Simulation summary

According to DFT (PBEsol), Al2InC (space group P6_3/mmc, No. 194) (at 6 GPa) has a volume of 14.0 Å³ per atom.
At the DFT-LDA level, PdPt4Fe (space group P4/mmm, No. 123) (spins parallel) shows a volume of 14.1 Å³ per atom.
At the rev-vdW-DF2 level, Ga2In4Te3Se3 (space group P3m1, No. 156) shows a volume of 31.1 Å³ per atom.
According to r²SCAN+rVV10, ScIrCoSi (space group F-43m) has a volume of 13.7 Å³ per atom.